Simulation summary

With PBEsol+D3, we obtain for the neutral Ga vacancy (site 5 of 8) in a sheet of Ga4Te2SeS (32-atom cell) (remark: doubtful) an ionization potential of 5.26 eV.
Calculations on the BaGaSnH(11-20) surface [P3m1] (4.5 Å film) with DFT-PBEsol yield an ionization potential of 3.74 eV.
With HISS, we obtain for the YScO4(010) surface [Cm] (3.5 Å film) an ionization potential of 6.51 eV.
Calculations on the PbCdSe2(10-10) surface [P63mc] (11.0 Å film) with DFT (r2SCAN) yield an ionization potential of 5.53 eV.
Calculations on a sheet of Cu2TeBr6 [R-3] (2 layers) with r2SCAN+rVV10 yield an ionization potential of 5.97 eV.
Calculations on the ScSeS(001) surface [C2/m] (15.1 Å film) with DFT (r2SCAN) yield an ionization potential of 5.37 eV.
Calculations on the YBiV2O8(100) surface [I-4m2] (7.2 Å film) with LDA+U yield an ionization potential of 7.56 eV.
Calculations on the Mg2GeSe4(101) surface [I-42m] (15.7 Å film) with DFT (r2SCAN) yield an ionization potential of 6.39 eV.
With HISS, we obtain for the In2GaAlTe4(100) surface [I-42m] (12.4 Å film) an ionization potential of 5.64 eV.
Calculations on a (001) film of CdHfF6 (about 8 Å thick, with Cl for the outermost F) with DFT (r2SCAN) yield an ionization potential of 8.70 eV.
Calculations on the GaSiO3(11-20) surface [P-31m] (9.4 Å film) with hybrid DFT (HSE06) yield an ionization potential of 8.19 eV.
With hybrid DFT (HSE06), we obtain for the Bi3AsSe3(010) surface [P21/m] (8.4 Å film) an ionization potential of 5.29 eV.
Calculations on the RbNa5As2(010) surface [Immm] (4.5 Å film) with r2SCAN+D3(BJ) yield an ionization potential of 2.69 eV.
With r2SCAN+D3(BJ)-ATM, we obtain for the Cu2HfS3(100) surface [P21/m] (12.1 Å film) an ionization potential of 5.03 eV.
Calculations on a (001) film of Pb2O3 (about 9 Å thick) with hybrid DFT (HSE06) yield an ionization potential of 5.65 eV.
Calculations on the HgAlSCl(11-20) surface [P3m1] (5.4 Å film) with HISS+SOC yield an ionization potential of 7.12 eV.
With vdW-DF2, we obtain for the Cs2PdTeO6(11-20) surface [P-3m1] (9.6 Å film) an ionization potential of 6.29 eV.
With DFT-PBEsol, we obtain for the MgCdZnS3(10-10) surface [P63mc] (3.4 Å film) an ionization potential of 5.04 eV.
Calculations on the K3InBr4(100) surface [I4/mmm] (6.5 Å film) with r2SCAN+D3(BJ)-ATM yield an ionization potential of 4.77 eV.
Calculations on the Cs2NaCrF6(110) surface [Fm-3m] (9.2 Å film) with DFT (r2SCAN) yield an ionization potential of 5.19 eV.
With hybrid DFT (HSE06), we obtain for the Ga2GeSe(110) surface [I-42d] (10.1 Å film) an ionization potential of 5.17 eV.
With DFT-PBEsol, we obtain for the Sr2TaN3(001) surface [C2/c] (6.2 Å film) an ionization potential of 3.87 eV.
With DFT-PBEsol, we obtain for the AuSbTe(110) surface [C2/c] (12.6 Å film) an ionization potential of 4.62 eV.
Calculations on a 2D sheet of ScBi2SbTe6 [Pm] (2 layers) with HSE06+D3 (remark: doubtful) yield an ionization potential of 5.62 eV.
With HSE12, we obtain for the (010) surface of MgCdSSe [Pm] (10.4 Å film) an ionization potential of 6.86 eV.
Calculations on the Cs2GeBr6(110) surface [Fm-3m] (15.1 Å film) with PBEsol+D3 yield an ionization potential of 6.19 eV.
Calculations on a 2D sheet of W3Mo2S10 [Cm] (1 layer) with N12 yield an ionization potential of 5.64 eV.
Calculations on the CaB2C2(100) surface [I4/mcm] (10.7 Å film) with DFT (r2SCAN) yield an ionization potential of 5.24 eV.
With r2SCAN+D3(BJ), we obtain for a sheet of SnPt3S8 [P2/m] (1 layer) an ionization potential of 6.45 eV.
Calculations on the K2LiInAs2(110) surface [Cmce] (14.8 Å film) with HSE12s yield an ionization potential of 3.87 eV.
Calculations on the (11-20) surface of InGa3PAs3 [R3m] (6.1 Å film) with AM05 yield an ionization potential of 5.02 eV.
With DFT-PBEsol, we obtain for the neutral O vacancy in a sheet of CaO4Cl2 (28-atom cell) (remark: doubtful) an ionization potential of 4.65 eV.